Simulation summary

crystal & symmetry & method & result \\
\hline
rhombohedral Ir₃In₂S₂ & R3̄m & DFT (r2SCAN) & enthalpy of formation -0.40 eV per atom \\
monoclinic RbCu₂AuTe₂ & C2/m & r2SCAN+rVV10 & calculated density 7.27 g/cm³; energy above the lowest-energy combination of other phases 41 meV atom⁻¹; cohesive energy 3.37 eV per atom \\
tetragonal Tl₂ZnCrF₆ & P4/mmm & r2SCAN+U & calculated density 7.26 g/cm³; energy above the lowest-energy combination of other phases 40 meV atom⁻¹ \\
Ca3SmMgCu & F-43m & the free ion's multiplets & theoretical free-ion effective moment per f ion at 300 K 1.6 μ_B \\